Simulation summary

Crystal & Symmetry & System & experiment & Theory & Calculated minimum direct band gap [eV] \\
\hline
AlHg2CuTe4 & Pmn21, No. 31 & -2% uniaxial deformation along [100] & - & r²SCAN & 0.421 \\
B2 strontium monoxide & - & - & SrO (phase not stated): smallest direct gap 5.79 eV (2 K, at X) & PBEsol & 2.760 \\